{"compound": "otherwise H-covered Si(110)", "system": "band of the bend of SiH bonded to two Cl and Ge (the higher in wavenumber of 2 such; one mode per cell) at the reacting site after the step SiH2Cl2(g) → SiHCl2* + H* (at two bonded surface atoms (bare Ge and bare Ge)), 1.3 nm² cell", "method": "PBEsol", "remark": "not checked against measurements; the product may have lower forms", "surface-normal component of the infrared intensity per cell [km/mol]": 0.0}
{"compound": "hydroxylated α-cristobalite SiO2(101) (single silanols, 4.9 OH/nm²)", "system": "band of the bend of OH bonded to Hf (2 modes per cell) at the reacting site after the step Hf-O-H* + SiH3(NiPr2) → Hf-O-SiH3* + HNiPr2 (earlier: HfCl4 binds at O-H and loses Cl as HCl, then H2O replaces the grafted group's Cl with OH, releasing HCl (three times)), cell covering 1.6 square nanometres", "method": "rev-vdW-DF2", "remark": "not checked against measurements; the product may have lower forms; less sure, as it couples to atoms that were held", "surface-normal component of the infrared intensity per cell [km/mol]": 25}